## an O vacancy near the interface of monoclinic HfO2(001) on amorphous SiO2, 0.5 Å into the monoclinic HfO2 from interface 2, total charge +2, reaction: H in the O vacancy + H on a nearby anion → the vacancy + H2
r2SCAN + transition-state theory with a kT/h prefactor results
remark: one path at one site in one model; an end point may not be fully relaxed; more than one step, with one saddle converged; the path dips below its start; not checked against measurements
log10(k_f/s⁻¹) with zero-point energy correction at 125 °C: 8.7
log10(k_f/s⁻¹) with zero-point energy correction at 400 °C: 10.7

## OH-terminated amorphous HfO₂ (6.7 OH nm⁻²), C atom (in a molecule with no bond to the surface; bonded to O and Mo; one of 6 alike) of intact adsorbed Mo(CO)6, adsorbed at a surface density of 0.84 × 10¹⁴ per cm²
r2SCAN ΔSCF on r2SCAN+rVV10 geometries results
remark: its lab check passed, but had no case like this; one small patch, and a learned potential made the glass; less sure, as electrons probably drifted into a level that the hole pulls down
C 1s BE (vs. E_vac of the adsorbate-free surface, one-point calibration to experiment): 292.56 eV

## initially bare Al(110), then modified (added Br: 8.9 per nm²), recoil ejection of Br from the surface, kick along the outward normal to the Br atom, which has 1 Br-Al bond to the surface and is outermost, 0.90 nm² cell at 0 K
RPBE on r2SCAN geometries results
remark: the same calculation in r2SCAN missed its lab check on differences between elements' cohesive energies
single-point removal energy of neutral Br with no geometry optimization: 3.91 eV

## diamond (carbon), substitutional In impurity (In_{C}), total magnetic moment 2 μB for q = +1 and 1 μB for q = 0
HISS results
remark: such values missed their lab check
photoluminescence linewidth at 0 K for recombination of a conduction-band electron with the defect in charge state +1: 0.33 eV

## glassy La₂Si₂O₇, reaction Si-O + NH3 → Si-NH2 + H-O of one molecule with one Si-O bond, for a representative 1.61 Å bond between the Si under attack (bound to 4 O) and the leaving-group O (bound to 1 Si and 2 La, at 95° and 139° to the bond)
r2SCAN+rVV10 results
remark: barely checked against measurements; a learned potential made the glass; other bonds change too; probably about 0.2 eV too low, to judge by coupled cluster on molecules; the search is unsure in glasses with a metal; includes the molecule's move from another atom, where it may react more easily; the attacked bond doesn't fully break
E_act with respect to the molecule's most favorable state next to the bond: 2.14 eV

## AlH(CH₃)₂* → AlH(CH₃)* + CH₃* on Al-terminated Al₃Ta(110) with 8.6 CH₃O nm⁻² preadsorbed, slab cell with a surface area of 1.4 nm²
rev-vdW-DF2 results
remark: this method missed its lab check on clean surfaces' barriers; the layer has a lower arrangement that the search missed; the surface itself rearranges; the layer rearranges into a higher form than its reference, and a lower one may exist; only an estimate, as no saddle converged
transition-state energy relative to the gas-phase reactant: 0.56 eV

## Ru2Al3 (space group I4/mmm), Co migration by the vacancy mechanism, on Al's site, paired with a vacancy of Al
DFT-r2SCAN results
remark: not checked against measurements; an upper bound; activation energies built on it missed their lab check
migration energy in the (001) plane: 1.04 eV
upper bound on the barrier to 3D long-range migration, E_m: 3.06 eV
peak energy of the highest impurity–vacancy exchange step, measured from the most strongly bound impurity–vacancy pair: 0.64 eV

## a free-standing (100) film of 6 cation layers cut from polar orthorhombic (Pca21) ZrO2, polar axis c, 1×2 cell, bare, doped with 1 Mg for Zr and 1 O vacancy per 51 Å² cell, dopants in the second cation layer
r2SCAN+rVV10 results
remark: this method missed its lab check; the doped film is only metastable with the dopants in the middle; includes a rearrangement of a face with the dopants in the middle
segregation energy relative to the film centre, negative if favourable: -0.638 eV per Mg

## Al–O bond cleavage by H₃PO₄ in the aluminum silicate cluster model Al(OH)₂(H₂O)-OSi(OH)₃ in aqueous solution, 3 additional explicit water molecules, 1 M etchant, pathway in which the metal first binds the incoming group
PBE0-D3(BJ)/SMD//B3LYP-D4 results
remark: this method missed its lab check; includes the metal's uptake of water; the metal may hold too few waters; forms with a further bridge, which can be much lower, were left out
ΔG of the first intermediate (bond unbroken, new non-aqua ligand on the metal) vs. separated reactants at 25 °C: -13.0 kJ/mol
ΔG‡ of TS3 (step with 2 H transfers) with respect to the separated reactants at 25 °C: -20.4 kJ/mol

## bare C54-TiSi2(001), surface Si atom (bonded to 2 Si and 4 Ti, and to Si of the adsorbate; 0.2 Å below the adsorbate-free surface's top heavy atom) beside intact adsorbed SiH2(NHtBu)2, coverage 0.64 per nm²
r2SCAN ΔSCF on r2SCAN+rVV10 geometries results
remark: its lab check passed, but had no case like this; the thin slab distorts; the surface is metastable, as it has a lower form; at best metastable, as a reacted form is lower
Si 2p3/2 core-level binding energy relative to E_F (calibrated against one experimental peak): 98.89 eV
Si 2p3/2 core-level shift with respect to the substrate line: -0.08 eV
ΔBE_initial(Si 2p3/2) vs. substrate peak: -0.01 eV
Si 2p3/2 core-level shift from the substrate line (final-state part only): -0.07 eV

## elementary step Co(CO)₄* → Co(CO)₃* + CO* on CoSi(100) (Co/Si termination) precovered with 12.8 H per nm², slab cell with a surface area of 1.17 nm²
harmonic transition-state theory on rev-vdW-DF2 results
remark: this method missed its lab check on clean surfaces' barriers; the layer rearranges into a higher form than its reference, and a lower one may exist; it may split as it lands; may be too fast, as any rise to the separated fragments isn't counted; further bonds break past the saddle
log10 k_fwd (s⁻¹) at 200 °C: 10.7
log10 k_fwd (s⁻¹) at 300 °C: 11.2
log10 k_fwd (s⁻¹) at 400 °C: 11.6

## gas-phase ligand-exchange reaction PtHCl(CO)₂ + SiH₄ → PtH₂(CO)₂ + SiH₃Cl
transition-state theory with Eckart tunneling on r2SCAN-D4//ωB97X-D3(BJ) results
remark: not checked against measurements
log10 of the high-pressure-limit rate constant (cm³ molecule⁻¹ s⁻¹) at 100 °C: -23.5
log10 of the high-pressure-limit rate constant (cm³ molecule⁻¹ s⁻¹) at 200 °C: -21.2
log10 of the high-pressure-limit rate constant (cm³ molecule⁻¹ s⁻¹) at 300 °C: -19.8
log10 of the high-pressure-limit rate constant (cm³ molecule⁻¹ s⁻¹) at 400 °C: -18.8